Calculated properties

## La₃GaSe₆ in Cmc2₁
HSEsol results
theoretical band gap: 2.45 eV

## lithium digermanate in Ccc2
DFT-HSE06 results
theoretical band gap: 5.33 eV

## HfZrO in P3m1
DFT-r2SCAN results
theoretical band gap: 0.00 eV

## pyrite-type MgSe₂
DD-RSH-CAM with spin-orbit coupling results
theoretical band gap: 3.01 eV

## Y₂Ta₃Si₄ in P2₁/c
DFT-r2SCAN results
theoretical band gap: 0.00 eV

## Nd6Ge3Se14 in P3
DFT-HSE06 results
remark: 4f levels left out
theoretical band gap: 1.74 eV

## DyBiSe₃ in Pnma
DD-RSH-CAM results
remark: 4f levels left out
theoretical band gap: 1.81 eV

## CsTaB2O6 in Pmn21
DFT-HSE06 results
theoretical band gap: 4.97 eV

## CuHg₂GaSe₄ in I-4
DFT-HSE06 results
theoretical band gap: 0.49 eV

## In2AlAs3 in I-4m2
DFT-HSE06 results
theoretical band gap: 1.13 eV

## Sr₆PbO₈ in Fm-3m
DFT-HSE06 results
theoretical band gap: 3.02 eV

## Mg₂CdSe₃ in C2/m
DFT-HSE06 results
theoretical band gap: 1.67 eV

## ZrGeSi in Cmcm
DFT-r2SCAN results
theoretical band gap: 0.00 eV

## CuRhSnS4 in P4122
r2SCAN+rVV10 results
theoretical band gap: 1.39 eV

## double perovskite Sr₂LuNbO₆
DD-r2SCANH with spin-orbit coupling results
theoretical band gap: 5.73 eV

## TeSO4 in Cc
G0W0 with spin-orbit coupling results
theoretical band gap: 5.01 eV